Computed values

With r2SCAN, we obtain for TaMo2Si6 (space group I4/mmm, tetragonal) a modulus of elasticity in shear of 177 GPa and a Young's modulus (Y) of 415 GPa.

With r2SCAN+U, we obtain for CrO2 (space group Cmcm, orthorhombic) a modulus of elasticity in shear of 63 GPa and a Young's modulus (Y) of 159 GPa.